First-principles data

r²SCAN molecular dynamics gives a recoiling B atom in boron nitride (hexagonal BN structure, bonded to 3 N, 192-atom cell at 0 K, at r2SCAN+rVV10's lattice, kicked about 3° off [10-10], 59° from pointing at a bonded neighbour, on a line that passes 0.1 Å from the N atom 2.9 Å ahead, one trajectory after a recoil of 67.5 eV) a time to peak potential energy of 21.6 fs, a PKA displacement at the potential energy maximum of 2.00 angstrom, a minimum B–B pair separation r_min attained in the simulation box of 1.32 angstrom, a B–N distance of closest approach in the simulation cell of 0.80 angstrom and a minimum N–N pair separation r_min attained in the simulation box of 1.42 angstrom.

r²SCAN molecular dynamics gives a recoiling O atom in hafnium(IV) oxide (monoclinic baddeleyite, a < b < c, β = 99°, PKA site CN = 3 (Hf), N = 192 atoms, T = 0 K, recoil angle ≈ 3° to [100] and 34° to a bonded neighbor's direction, O atom 2.8 Å ahead at impact parameter 1.1 Å, E_PKA = 27.1 eV, one MD run) a time to peak potential energy of 32.1 fs, a PKA displacement at the potential energy maximum of 3.61 angstrom, a minimum Hf–Hf pair separation r_min attained in the simulation box of 2.94 angstrom, a Hf–O distance of closest approach in the simulation cell of 1.43 angstrom and a minimum O–O pair separation r_min attained in the simulation box of 1.41 angstrom.